Compound; Space group; Functional; Result
Na2CuMnO4 (sodium copper manganese oxide); #10; r2SCAN+U; "hole eff. mass (2° from c) 1.6 m₀; b-axis hole effective mass 7.9 m₀; mh* (2° from a*) 17 m₀"
intermetallic CsMnBi; #129; r2SCAN+rVV10; "hole effective mass mh* in the (001) plane 0.50 m₀; hole mass parallel to the c-axis 38 m₀"
Rb3Ir2H9; P63/mmc; r2SCAN meta-GGA; "hole effective mass mh* in the (001) plane 49 m₀; hole mass parallel to the c-axis 17 m₀"
SrNaP3O9; #2; r2SCAN meta-GGA; "hole effective mass mh* at 14° from [010] 4.4 m₀; hole eff. mass (6° from [101]) 10 m₀; hole eff. mass (15° from [10−1]) 15 m₀"
TlSrScBr6 (thallium strontium scandium bromide); #163; r2SCAN+rVV10; "hole effective mass mh* in the (001) plane 0.71 m₀; hole mass parallel to the c-axis 0.81 m₀"
BiMoO4; Pnc2; r2SCAN+U; "hole effective mass along a 2.3 m₀; b-axis hole effective mass 3.2 m₀; hole mass parallel to the c-axis 3.6 m₀"
Li2CsBr2Cl; #63; r2SCAN+rVV10; "hole mass parallel to the c-axis 2.5 m₀; b-axis hole effective mass 2.7 m₀; hole effective mass along a 14 m₀"
Ag3Y3TeS8; #166; r2SCAN meta-GGA; "hole effective mass mh* in the (001) plane 0.63 m₀; hole mass parallel to the c-axis 0.61 m₀"